Calculated properties

Formula, Symmetry, Case, Theory, Remark, Result
NiAg, "P3m1, no. 156", -, DFT (LDA), doubtful: it includes the strain energy of another functional's geometry, energy of formation 0.23 eV/atom
BiCaLa, "I4/mmm, no. 139", -, SevenNet-0 (machine-learned potential), -, shear modulus (Hill average) 12.55 GPa; Young's modulus (Hill average) 33.37 GPa; elastic constant C11 40.20 GPa; elastic constant C12 25.60 GPa; elastic constant C13 26.44 GPa; elastic constant C33 62.70 GPa
Al₄GaIn₂As₇, "Imm2, no. 44", on the lattice of In2GaAl4P7, DFT (PBE), -, calculated band gap 0.97 eV
PbSc₂S₄, "Pnma, no. 62", -, DFT (PBEsol), doubtful, hole mass (harmonic mean over directions) 0.639 m_e